Computed values

crystal & symmetry & system & method & result \\
\hline
MnCoSn & P6_3/mmc & (11-20)-oriented surface, 8.6 Å slab & DFT-PBEsol & DOS near E_F (about ±0.2 eV) 0.808 states/eV per atom; spin polarisation in the vicinity of the Fermi level -3.07 %; largest local spin magnetic moment μ_spin 3.246 μ_B \\
B20 NiSi & - & (001)-oriented surface, 4.5 Å slab & DFT-PBEsol & DOS near E_F (about ±0.2 eV) 0.398 states/eV per atom \\
B2 AuZn & Pm-3m & (110)-oriented surface, 9.0 Å slab & WC & DOS near E_F (about ±0.2 eV) 0.235 states/eV per atom \\
Ru3Ag & P4/mmm & - & DFT-PBE & DOS near E_F (about ±0.2 eV) 1.285 states/eV per atom \\
Mn3Ge & Pm-3m & (111)-oriented surface, 6.2 Å slab & DFT-PBE & DOS near E_F (about ±0.2 eV) 1.255 states/eV per atom; spin polarisation in the vicinity of the Fermi level -16.39 %; largest local spin magnetic moment μ_spin 2.316 μ_B \\
TiVSi4 & Amm2 & (010)-oriented surface, 6.9 Å slab & DFT-r2SCAN & DOS near E_F (about ±0.2 eV) 0.449 states/eV per atom \\
NbSiC2 & R3m & (11-20)-oriented surface, 9.6 Å slab & DFT (LDA) & DOS near E_F (about ±0.2 eV) 0.341 states/eV per atom \\
NaO2 & - & (010)-oriented slab, roughly 8 angstroms thick & optB86b-vdW & DOS near E_F (about ±0.2 eV) 1.136 states/eV per atom \\